Simulation summary

ZrRhAu (100) surface (I4mm, no. 107), 8.5 Å thick by r²SCAN+SOC → work function 3.9 eV
Au2Zn2Al, (010)-oriented slab, ≈14-Å-thick layer with the outermost Au substituted by Pd, indices in the ordered crystal's lattice basis by r2SCAN (remark: doubtful: the cells may differ in a second way, such as a distortion that only some of them made, so their differences needn't come from the stated change) → work function 4.5 eV
Ca5ZnIn4 (P4/mmm), (110) surface, 5.3 Å film by r²SCAN+SOC (remark: doubtful: the cells may differ in a second way, such as a distortion that only some of them made, so their differences needn't come from the stated change) → work function 3.0 eV
AgSb2Te4 (R-3m, no. 166), two-dimensional crystal, 2-layer stack by TM → work function 4.8 eV
FeNb2S6, two-dimensional crystal by HSE06 → work function 5.8 eV
Pt4PdZn5 (110) surface (P4/mmm, no. 123), 6.0 Å thick by LDA → work function 5.1 eV
IrCo7Ni2 (100) surface (C2/m, no. 12), 12.5 Å thick by HISS (remark: doubtful) → work function 4.1 eV
CeGa2 (11-20) surface (P6/mmm, no. 191), 4.2 Å thick by vdW-DF2 → work function 4.2 eV
SrCuZn2Ga (100) surface (Imm2, no. 44), 8.5 Å thick by HSE06 → work function 3.4 eV
TiW3 (010) surface (Immm, no. 71), 4.4 Å thick by r2SCAN → work function 4.6 eV
Hf3Cu (110) surface (P4/mmm, no. 123), 8.8 Å thick by r²SCAN+rVV10 → work function 4.1 eV
La6NO5 (C2/m), (010) surface, 5.4 Å film by r2SCAN → work function 2.6 eV
Zr2CuZn6, (0001)-oriented slab, ≈11-Å-thick layer with the outermost Zn substituted by Hg, indices in the ordered crystal's lattice basis by r²SCAN-L → work function 4.4 eV
Y3RhNi (110) surface (P2_1/m, no. 11), 13.7 Å thick by PBEsol → work function 3.0 eV
TiPSe, (001)-oriented slab, ≈12-Å-thick layer with the outermost Se substituted by Te, indices in the ordered crystal's lattice basis by PBEsol → work function 4.8 eV
IrNi4 (110) surface (I4/m, no. 87), 11.9 Å thick by optPBE-vdW → work function 4.8 eV